Computed values

ωB97M-V//ωB97X-D3(BJ) gives the gas-phase dissociation S(OH)(OtBu)⁻ (rearranged) → S(OH) + OtBu⁻ (remark: not checked against measurements) a dissociation energy D_0 of 2.28 eV.
ωB97M-V//ωB97X-D3(BJ) gives the gas-phase dissociation AlH2(SMe)⁺ → AlH2 + SMe⁺ (rearranged) (remark: not checked against measurements) a dissociation energy D_0 of 2.80 eV.
ωB97M-V//ωB97X-D3(BJ) gives the gas-phase dissociation GeCl(NMe2)2⁺ → GeCl(NMe2) + NMe2⁺ (rearranged) (remark: not checked against measurements) a dissociation energy D_0 of 0.17 eV.
ωB97M-V//ωB97X-D3(BJ) gives the gas-phase dissociation GeH3(SMe)⁺ → GeH3 + SMe⁺ (rearranged) (remark: not checked against measurements) a dissociation energy D_0 of 2.27 eV.
ωB97M-V//ωB97X-D3(BJ) gives the gas-phase dissociation TiEt4⁺ (rearranged) → TiEt3 + C2H5⁺ (remark: not checked against measurements) a dissociation energy D_0 of 3.01 eV.
ωB97M-V//ωB97X-D3(BJ) gives the gas-phase dissociation SnH3(NiPr2)⁺ → SnH3 + NiPr2⁺ (rearranged) (remark: not checked against measurements) a dissociation energy D_0 of -0.04 eV.
ωB97M-V//ωB97X-D3(BJ) predicts that the gas-phase dissociation WO(NMe2)2⁺ → WO(NMe2) + NMe2⁺ (rearranged) (remark: not checked against measurements) has a dissociation energy D_0 of 3.51 eV.
ωB97M-V//ωB97X-D3(BJ) gives the gas-phase dissociation YCl2(NMe2)⁺ → YCl(NMe2) + Cl⁺ (remark: not checked against measurements) a dissociation energy D_0 of 10.57 eV.
ωB97M-V//ωB97X-D3(BJ) gives the gas-phase dissociation Se(NH2)(NHtBu)⁻ → Se(NH2) + NHtBu⁻ (remark: not checked against measurements; the ion is at best metastable) a dissociation energy D_0 of 1.22 eV.
ωB97M-V//ωB97X-D3(BJ) gives the gas-phase dissociation of the AlH2(NiPr2)⁺ cation to AlH2 plus a rearranged NiPr2⁺ (remark: not checked against measurements) a dissociation energy D_0 of 1.06 eV.
ωB97M-V//ωB97X-D3(BJ) gives the gas-phase dissociation V(SiH3)3⁻ (rearranged) → V(SiH3)2 + SiH3⁻ (remark: not checked against measurements) a dissociation energy D_0 of 2.83 eV.
ωB97M-V//ωB97X-D3(BJ) predicts that the gas-phase dissociation LaCp2(SiH3)⁺ (rearranged) → LaCp2 + SiH3⁺ (remark: not checked against measurements) has a dissociation energy D_0 of 3.90 eV.
ωB97M-V//ωB97X-D3(BJ) predicts that the gas-phase dissociation S(NEt2)2⁺ → S(NEt2) + NEt2⁺ (rearranged) (remark: not checked against measurements) has a dissociation energy D_0 of 0.13 eV.
ωB97M-V//ωB97X-D3(BJ) predicts that the gas-phase dissociation SeH(NEt2)⁻ (in loosely held pieces) → Se(NEt2) + H⁻ (remark: not checked against measurements) has a dissociation energy D_0 of 2.46 eV.
ωB97M-V//ωB97X-D3(BJ) gives the gas-phase dissociation ScCp2H⁺ (rearranged) → ScCpH + Cp⁺ (remark: not checked against measurements) a dissociation energy D_0 of 5.67 eV.
ωB97M-V//ωB97X-D3(BJ) gives the gas-phase dissociation AlMe(NMe2)2⁺ → AlMe(NMe2) + NMe2⁺ (rearranged) (remark: not checked against measurements) a dissociation energy D_0 of 2.23 eV.
ωB97M-V//ωB97X-D3(BJ) gives the gas-phase dissociation La(NH2)(OiPr)2⁺ → La(OiPr)2⁺ + NH2 (remark: not checked against measurements) a dissociation energy D_0 of 1.13 eV.
ωB97M-V//ωB97X-D3(BJ) predicts that the gas-phase dissociation CrO2(OH)(OtBu)⁺ → CrO(OH)(OtBu)⁺ + O (remark: not checked against measurements; the double hybrid and the other functionals disagree; the ion is at best metastable) has a dissociation energy D_0 of 2.88 eV.
ωB97M-V//ωB97X-D3(BJ) gives the gas-phase dissociation GeCl(NMe2)⁺ → GeCl + NMe2⁺ (rearranged) (remark: not checked against measurements) a dissociation energy D_0 of 0.70 eV.
ωB97M-V//ωB97X-D3(BJ) gives the gas-phase dissociation Zr(OMe)4(SMe2)⁻ → Zr(OMe)3(SMe2) + OCH3⁻ (remark: not checked against measurements; more diffuse functions might bind the anion more; the ion is at best metastable) a dissociation energy D_0 of 2.68 eV.
ωB97M-V//ωB97X-D3(BJ) gives the gas-phase dissociation LaCl3(py)⁻ → LaCl3⁻ + pyridine (py: pyridine) (remark: not checked against measurements) a dissociation energy D_0 of 1.46 eV.
ωB97M-V//ωB97X-D3(BJ) predicts that the gas-phase dissociation AsCl2(OiPr)⁺ → AsCl(OiPr) + Cl⁺ (remark: not checked against measurements; the ion is at best metastable) has a dissociation energy D_0 of 6.63 eV.
ωB97M-V//ωB97X-D3(BJ) gives the gas-phase dissociation Se(OH)(OtBu)⁺ → Se(OtBu) + OH⁺ (remark: not checked against measurements) a dissociation energy D_0 of 7.74 eV.
ωB97M-V//ωB97X-D3(BJ) predicts that the gas-phase dissociation Sb(OH)(OiPr)2⁺ → Sb(OH)(OiPr) + OiPr⁺ (rearranged) (remark: not checked against measurements) has a dissociation energy D_0 of 0.00 eV.